DFT results

| Formula | Case | Theory | Remark | γ<sub>DW</sub> [mJ/m²] | Activation energy for concerted one-step motion of the full wall with oxygen crossing the cation plane [mJ/m²] |
|---|---|---|---|---|---|
| 180° domain wall on the (010) plane of Pca2_1 ZrO<sub>2</sub> | -1% biaxial strain across the polar axis, wall with polar layers in register and the tetragonal pattern reversed (locally Pbca) | LDA on r²SCAN+rVV10 geometries | not checked against measurements | -40.6 | 189.9 |